DFT results

OH-terminated α-cristobalite SiO2(101) bearing 4.9 single Si–OH groups per square nanometer, O atom (in CrHO3; bonded to Cr; one of 2 alike) of the adsorbed product of the step O-CrO2Cl* + H2O → O-CrO2(OH)* + HCl (earlier: CrO2Cl2 binds at O-H and loses Cl as HCl), surface concentration Γ = 0.61 nm⁻² by PBEsol ΔSCF on r2SCAN+rVV10 geometries (remark: its lab check passed, but had no case like this; the product may have lower forms; less sure, as electrons probably drifted into a level that the hole pulls down) -> E_B(O 1s) (adsorbate-free surface E_vac = 0, calibrated to one experimental line) 537.23 eV, O 1s binding energy shift relative to the substrate peak -0.71 eV
hydroxylated monoclinic HfO2(001) surface (7.6 bridging OH/nm²), surface O atom (bonded to H and Hf, and to Hf of the adsorbate; 0.8 Å above the adsorbate-free surface's top heavy atom) beside the adsorbed product of the step O-H* + (O)2Hf(NEtMe)2* → (O)3Hf(NEtMe)* + HNEtMe (earlier: Hf(NEtMe)4 binds at O-H and loses NEtMe as HNEtMe, then the grafted group loses NEtMe as HNEtMe to another O-H), surface concentration Γ = 0.95 nm⁻² by PBEsol ΔSCF on r2SCAN+rVV10 geometries (remark: its lab check passed, but had no case like this; the product may have lower forms) -> E_B(O 1s) (adsorbate-free surface E_vac = 0, calibrated to one experimental line) 537.02 eV, O 1s binding energy shift relative to the substrate peak 1.61 eV